Within r2SCAN, NaBiHf2O6 in P4mm, No. 99 is found to have a calculated band gap Eg of 3.31 eV. Within PBE, AlN in Fm-3m, No. 225 is found to have a shear modulus (VRH average) of 216.1 GPa, a Young's modulus (Voigt–Reuss–Hill average) of 504.8 GPa, a C11 of 428.4 GPa, a C12 of 166.3 GPa and a C44 of 302.1 GPa. Experiment gives AlN (P63mc) a shear modulus of 131 GPa. Experiment gives AlN (hexagonal, P63mc) a Young's modulus of 308 GPa (ceramic).